Computed values

According to HSE06 (CP2K, on relaxed structures, force limit: 0.5), the Si⁰ → Si³⁺ → O diffusion pathway of Ga at the Si(110)/SiO2 interface (model E, entry 2, Si–Si = 2.30 Å, Si–O–Si = 121°, charge state +1) has a formation energy (references: atom in bulk crystalline Si, host with the same charge) of -0.78 eV.

According to r2SCAN (VASP, relaxed, mesh: 1, repeats: 2x2x1), hydrogen diffusion via the Si⁰–Si²⁺–O pathway at the SiO2/Si(001) interface (model B, entry 20, d(Si–Si) = 2.36 Å, ∠Si–O–Si = 142°, charge q = +1) has a formation energy (references: atom in bulk crystalline Si, host with the same charge) of -1.12 eV.

At the r2SCAN (VASP, relaxed, force limit: 0.015, mesh: 3) level, the Si⁰–Si¹⁺–O diffusion pathway of B in Si(110)/SiO2 interface model E (charge state +1, entry 47: Si–Si distance 2.34 Å, Si–O–Si angle 145°) shows a formation energy (references: atom in bulk crystalline Si, host with the same charge) of 2.29 eV.